{"formula": "Sc-terminated ScSi(010) with subsurface interstitial C", "case": "b > a > c, C at 1.7 atoms nm⁻², most stable site, depth 2.15 to 4.3 Å", "xc": "rev-vdW-DF2", "remark": "run without spin, though it may be magnetic", "smallest of the three carbon vibration frequencies in the rigid-lattice approximation [cm^-1]": 476, "median of the three carbon vibration frequencies in the rigid-lattice approximation [cm^-1]": 480, "C local vibrational mode (LVM) frequency, highest of three, host frozen [cm^-1]": 580}
{"formula": "the reaction Co(CH2CHCH2)(CO)3* → Co(CH2CHCH2)(CO)2* + CO* on Si-terminated CoSi2(111) precovered with 8.1 H per nm²", "case": "1.49 nm² cell", "xc": "harmonic transition-state theory on optB88-vdW//rev-vdW-DF2", "remark": "the same calculation in rev-vdW-DF2 missed its lab check on clean surfaces' barriers; the layer has a lower arrangement that the search missed; any barrier to entering the layer is left out; may be too fast, as any rise to the separated fragments isn't counted", "log10 of the reactive uptake coefficient at 300 °C, excluding site blocking by the layer": 0.0}
{"formula": "aluminum nitride", "case": "N-site P (PN), net magnetization 0 μB (q = +4), 1 μB (q = +3)", "xc": "HISS", "remark": "it has rearranged away from the named sites; the same atoms are lower as another defect; a lower electronic state was found; an unsure charge correction; such values missed their lab check", "relaxation energy in charge state +4, from the equilibrium geometry of charge state +3 [eV]": 1.63, "relaxation energy in charge state +3, from the equilibrium geometry of charge state +4 [eV]": 2.84}
{"formula": "the reaction Sc(Me-amd)3* → Sc(CH3NC(CH3)NCH2)(Me-amd)2* + H* on Al/Sc-terminated Al3Sc(111) precovered with 15.3 Al per nm²", "case": "2.03 nm² cell, Me-amd: N,N'-dimethylacetamidinate", "xc": "harmonic transition-state theory on optB88-vdW//rev-vdW-DF2", "remark": "the same calculation in rev-vdW-DF2 missed its lab check on clean surfaces' barriers; the surface itself rearranges; the layer rearranges into a higher form than its reference, and a lower one may exist; may be too fast, as any rise to the separated fragments isn't counted", "log10 kf(200 °C) in s⁻¹": -2.0, "log10 kf(300 °C) in s⁻¹": 0.5, "log10 kf(400 °C) in s⁻¹": 2.3, "log10 of the probability of reaction per surface impingement from the gas at 300 °C": 0.0}
{"formula": "hexagonal lanthanum oxide", "case": "La-site Cu (CuLa), charge +2, spin 1, about C1 symmetry, nucleus: La with 7 O at 2.33 to 2.78 Å, 2.78 Å from the atom with the most spin, mean of 2 alike", "xc": "PBEsol on HSE06 geometries", "remark": "a lower, rearranged state exists", "integrated spin magnetization in the atom's Voronoi volume [electrons]": -0.005}
{"formula": "Nb(CH₃)₃Cl₂ + HCOOH → Nb(HCOO)(CH₃)₂Cl₂ + CH₄ (gas-phase protonolysis)", "xc": "transition-state theory with Eckart tunneling on ωB97M-V//ωB97X-D3(BJ)", "remark": "this method missed its lab check on rates", "log10 of the high-pressure-limit rate constant (cm³ molecule⁻¹ s⁻¹) at 100 °C": -18.0, "log10 of the high-pressure-limit rate constant (cm³ molecule⁻¹ s⁻¹) at 200 °C": -17.4, "log10 of the high-pressure-limit rate constant (cm³ molecule⁻¹ s⁻¹) at 300 °C": -17.1, "log10 of the high-pressure-limit rate constant (cm³ molecule⁻¹ s⁻¹) at 400 °C": -16.7}
{"formula": "dissociation of adsorbed SiH(CH₃)₃ into Si(CH₃)₃* and H* on Ru(0001) bearing 1.3 hexafluoroacetylacetonate per nm²", "case": "1.59 nm² cell, hfac: hexafluoroacetylacetonate", "xc": "optB88-vdW//rev-vdW-DF2", "remark": "the same calculation in rev-vdW-DF2 missed its lab check on clean surfaces' barriers; no saddle was found on the path; the clean surface's value is doubtful; the clean surface's cell may differ in width", "peak energy shift ΔE_peak vs. the clean surface (proposed path, gas-referenced energies) [eV]": -1.02}
{"formula": "trigonal Al₃Ni₂", "sg": "P3̄m1, #164", "case": "interstitial N atom (Nᵢ), additional low-energy N_i geometry, neighbors Al ×4 and Ni ×1, nearest perfect-crystal Ni site 1.58 Å away", "xc": "r2SCAN+rVV10 on rescaled r2SCAN geometries", "remark": "not checked against measurements; the lowest interstitial has a host atom off its site, which may take a high barrier to reach", "relative energy above the r2SCAN lowest-energy site, where N has 4 Al nearest neighbors and host Ni atoms are relaxed off their lattice sites, no ZPE [eV]": 0.09}
{"formula": "uncovered (111) face of Y₂O₃ in its bixbyite form", "case": "Cl atom (bonded to 3 Y of the surface) of reacted HCl (split into Cl (on Y) and H (on O)), coverage 0.52 × 10¹⁴ cm⁻²", "xc": "r2SCAN+rVV10", "remark": "other products may be lower", "shortest Cl(adsorbate)–Y(surface) bond length [Å]": 2.86, "Cl-Y bond length to surface (max) [Å]": 3.02, "vertical distance above the highest heavy atom of the adsorbate-free surface [Å]": 0.9}
{"formula": "rhombohedral lithium niobate", "sg": "R3c, #161", "case": "interstitial Ag atom (Agᵢ)", "xc": "DD-RSH-CAM", "remark": "the guest may have taken a host atom's site", "Ag–O nearest-neighbour bond length for charge +3 [Å]": 2.13, "Ag–O nearest-neighbour bond length for charge +2 [Å]": 2.11, "Ag–O nearest-neighbour bond length for charge +1 [Å]": 2.22, "Ag–O nearest-neighbour bond length for charge 0 [Å]": 2.22, "Ag–O nearest-neighbour bond length for charge -1 [Å]": 2.22}
{"formula": "tetragonal strontium titanate", "sg": "I4/mcm, #140", "case": "Ti-site Ru (RuTi), charge 0, spin 1, about C1 symmetry, nucleus: O with 1 Ti at 1.94 Å, 1 Ru at 1.99 Å and 4 Sr at 2.72 to 2.78 Å, 1.99 Å from the atom with the most spin", "xc": "DD-PBE0 on HSE06 geometries", "remark": "some of the distortion may be the host's own", "isotropic ¹⁷O hyperfine constant A_iso [MHz]": -0.55, "¹⁷O anisotropic HFCC A_aniso (A∥ = A_iso + 2A_aniso) [MHz]": -4.19, "¹⁷O quadrupolar coupling constant CQ [MHz]": -4.15, "integrated spin magnetization in the atom's Voronoi volume [electrons]": 0.047}
{"formula": "hydroxylated α-Al2O3(0001), with 15.3 bridging OH per nm²", "case": "band of the symmetric Si-C stretch of CH3 bonded to Si (one mode per cell) at the reacting site before the step O-SiMe3* + ZnEt2 → O-ZnEt* + SiMe3Et (earlier: SiMe3(NMe2) binds at O-H and loses NMe2 as HNMe2), 1.4 nm² cell", "xc": "r2SCAN+rVV10", "average length of the stretching bonds [Å]": 1.882, "Cartesian IFC between the bonded atoms in the bond direction [eV/Å²]": 13.8, "relative contribution of the named vibration to the band [%]": 65}
{"formula": "amorphous Ga-Zn oxide (Ga:Zn = 1:5)", "case": "Ga atom (neighbours O at 1.90, 1.91, 1.92, 1.94 and 2.16 Å; nearest metal Zn at 2.75 Å; 4.41 Å from the defect) at an O vacancy (charge +1; the missing O was bonded to 1 Ga and 3 Zn; nearest metals Ga at 1.7 Å, Zn at 2.0 Å, Zn at 2.6 Å, Zn at 2.8 Å and Ga at 3.2 Å)", "xc": "HSE06 on r2SCAN geometries", "remark": "not checked against measurements; a learned potential made the glass; this method's Ga and In couplings were 30 to 70% too small in two measured radicals; the isotropic part lacks core polarization; this form is never the stable one in HSE06", "⁶⁹Ga isotropic hyperfine coupling constant [MHz]": 24.6, "⁶⁹Ga principal HFCC (smallest in magnitude) [MHz]": 22.7, "intermediate-magnitude principal value of the ⁶⁹Ga hyperfine tensor [MHz]": 22.9, "⁶⁹Ga HFC tensor principal value of greatest magnitude [MHz]": 28.3}
{"formula": "HfZrO4", "sg": "Pc", "case": "La on Zr's site next to N on O's site, polar orthorhombic phase, Hf and Zr in alternate (001) planes, charge 0, on the O site with 2 Zr at 2.04 to 2.16 Å and 1 Hf at 2.13 Å, atom: Hf with 6 O at 2.00 to 2.25 Å and 1 N at 2.14 Å, 2.1 Å from the defect", "xc": "PBEsol ΔSCF on r2SCAN geometries", "remark": "such values missed their lab check, which had only other elements; the frozen core may make Hf's shifts 10 to 20% too large", "EB(Hf 4f) − EB(Hf 4f, perfect crystal) [eV]": -0.23}
{"formula": "γ-indium monoselenide", "case": "interstitial Pt atom (Ptᵢ)", "xc": "r2SCAN+rVV10", "remark": "a lower state may be missing; the spin is unsure", "number of unpaired electrons (q = +1)": 1, "number of unpaired electrons (q = 0)": 0.0, "local magnetic moment on the Pt atom in charge state +1, within its PAW sphere [Bohr magnetons]": 0.14}
{"formula": "gas-phase dissociative electron attachment e⁻ + GeCl2(NEtMe) → GeCl2⁻ + NEtMe", "xc": "CCSD(T)//ωB97X-D3(BJ)", "remark": "not checked against measurements", "minimum energy thermochemically required for the reaction at 0 K [eV]": -0.15}
{"formula": "GeCl₄ + CH₃CH₂OH → GeCl₃OCH₂CH₃ + HCl (gas-phase protonolysis)", "xc": "PBE0-D3(BJ)//ωB97X-D3(BJ)", "enthalpy of reaction at 298 K [kJ/mol]": 18.9}
{"formula": "one helium atom introduced into the amorphous Ti₃₅Al₁₅N₅₀ structure", "case": "in one cell, at the most stable site, with nearby atoms N 2.40, N 2.44, N 2.47, Al 2.51, N 2.64, Al 2.73, N 2.73, Al 2.86, Ti 2.92, Ti 2.94, Ti 2.97, Ti 2.98, Ti 3.17, Ti 3.47, Ti 3.69 Å away", "xc": "r²SCAN", "remark": "a learned potential made the glass", "lowest of the three local vibrational mode (LVM) frequencies of He in the frozen host [cm^-1]": 165, "He local vibrational mode (LVM) frequency (middle of three, fixed host) [cm^-1]": 352, "ν_max of the three He modes (host fixed) [cm^-1]": 507}
{"formula": "a-InGaO (In:Ga = 1:2)", "case": "Ga atom (bonded to 5 O at 1.86 to 2.05 Å), sample 5, generated by quenching, no defect introduced", "xc": "HSE06 on r2SCAN geometries", "remark": "such values missed their lab check; a learned potential made the glass", "⁷¹Ga quadrupole coupling constant (C_Q) [MHz]": -20.6}
{"formula": "V2AlC", "sg": "P63/mmc", "case": "Mo migration by the vacancy mechanism, on Al's site, paired with a vacancy of Al", "xc": "r²SCAN", "magnetic moment of Mo in the lowest-energy state [Bohr magnetons]": 0, "relaxation volume in the lowest-energy state [Å³]": 0.1, "closest Mo-V contact in the lowest-energy structure [Å]": 2.71, "closest Mo-Al contact in the lowest-energy structure [Å]": 2.85}
{"formula": "In₂O₃ (amorphous)", "case": "In atom (bonded to 6 O at 2.15 to 2.30 Å), sample 5, generated by quenching, no defect introduced", "xc": "r²SCAN", "remark": "such values missed their lab check, which had only other elements; a learned potential made the glass", "¹¹⁵In C_Q [MHz]": -89, "asymmetry parameter of the nuclear quadrupole interaction": 0.76}
{"formula": "an extra Ge atom in amorphous Ta2O5", "case": "mean over cells' lowest sites", "xc": "r2SCAN+rVV10 on r2SCAN geometries", "remark": "not checked against measurements; a learned potential made the glass", "(2+/0) level relative to the valence band maximum [eV]": 3.24}
{"formula": "Pt(cyclo[CCHCHCHCH])(CH₃)₃* on the Pt(111) surface", "xc": "rev-vdW-DF2", "remark": "an adsorbate's ring lies on the surface, and has nearly left its metal; a pose with a barely broken bond is lower; some starts fell apart, so it may be short-lived", "shortest platinum-platinum bond from adsorbate to surface [Å]": 2.68, "nearest surface Pt distance from adsorbate C [Å]": 2.06, "longest intra-adsorbate Pt-C bond length [Å]": 2.20, "max. C-C bond length (adsorbate) [Å]": 1.51}
{"formula": "hexagonal GaN (P63mc) with Cl substituting for 2.78% of the N atoms (1.2×10²¹ cm⁻³)", "case": "regularly spaced neutral dopants, constrained to the pristine r2SCAN cell, no SO coupling", "xc": "TASK on r2SCAN geometries", "remark": "not checked against measurements", "host-core-aligned shift of the valence band maximum (VBM) with doping [eV]": -0.089, "fraction of spectral weight preserved at the valence band edge [%]": 94, "Cl character of the VBM [%]": 0.3, "change in CBM energy due to doping, with the host atom cores as reference [eV]": -0.188, "unfolded weight at the conduction band edge Ec [%]": 96, "Cl character at the bottom of the conduction band [%]": 0.6}